At the r²SCAN level, TiGeO4 (space group I-4m2) shows an electronic part of the relative permittivity (ε_el) of 4.86, a frequency of the lowest Γ-point optical mode of 195 cm⁻¹ and a wavenumber of the highest vibrational mode at the Brillouin zone center with TO–LO splitting of 846 cm⁻¹. At the r²SCAN level, ordered In0.5Al0.5Te (space group Pmn2_1) shows an electronic part of the relative permittivity (ε_el) of 11.95. According to r²SCAN, MoO3 (space group P31m) has an electronic part of the relative permittivity (ε_el) of 4.76, a frequency of the lowest Γ-point optical mode of 121 cm⁻¹, a wavenumber of the highest vibrational mode at the Brillouin zone center with TO–LO splitting of 997 cm⁻¹ and an average polar-mode frequency ⟨ω⟩ of 299 cm⁻¹. When MoO3 (Pnma) is measured, the electronic permittivity is 5.31. At the r²SCAN level, BaO (space group P63/mmc) shows an electronic part of the relative permittivity (ε_el) of 4.05, a frequency of the lowest Γ-point optical mode of 43 cm⁻¹, a wavenumber of the highest vibrational mode at the Brillouin zone center with TO–LO splitting of 421 cm⁻¹ and an average polar-mode frequency ⟨ω⟩ of 126 cm⁻¹. When BaO (rock-salt, Fm-3m) is measured, the electronic permittivity is 3.8. According to r²SCAN, Mg2Ru(CN)6 (space group P-31m) has an electronic part of the relative permittivity (ε_el) of 3.27. According to r²SCAN, LiSbS2 (space group C2/c) has an electronic part of the relative permittivity (ε_el) of 10.67. At the r²SCAN level, Li5OBr3 (space group P4/mmm) shows an electronic part of the relative permittivity (ε_el) of 3.23, a frequency of the lowest Γ-point optical mode of 69 cm⁻¹, a wavenumber of the highest vibrational mode at the Brillouin zone center with TO–LO splitting of 619 cm⁻¹ and an average polar-mode frequency ⟨ω⟩ of 140 cm⁻¹. At the r²SCAN level, NaBe2(BO3)F2 (space group P2_1) shows an electronic part of the relative permittivity (ε_el) of 2.17, a lowest optic-mode frequency ω_opt,min of 72 cm⁻¹, a wavenumber of the highest vibrational mode at the Brillouin zone center with TO–LO splitting of 1428 cm⁻¹ and an in-phase vibration frequency of Na and its periodic replicas of 150 cm⁻¹. According to r²SCAN, SbSeI (space group Pmn2_1) has an electronic part of the relative permittivity (ε_el) of 15.19. At the r²SCAN level, ZnPt(CN)4 (space group P-42m) shows an electronic part of the relative permittivity (ε_el) of 3.25, a frequency of the lowest Γ-point optical mode of 66 cm⁻¹ and a wavenumber of the highest vibrational mode at the Brillouin zone center with TO–LO splitting of 2268 cm⁻¹. According to r²SCAN, Na3AsS4 (space group P-42_1c) has an electronic part of the relative permittivity (ε_el) of 4.15, a frequency of the lowest Γ-point optical mode of 30 cm⁻¹, a wavenumber of the highest vibrational mode at the Brillouin zone center with TO–LO splitting of 428 cm⁻¹ and an average polar-mode frequency ⟨ω⟩ of 96 cm⁻¹. At the r²SCAN level, double perovskite Ba2YTaO6 (space group Fm-3m) shows an electronic part of the relative permittivity (ε_el) of 4.26, a frequency of the lowest Γ-point optical mode of -74 cm⁻¹ and a wavenumber of the highest vibrational mode at the Brillouin zone center with TO–LO splitting of 826 cm⁻¹.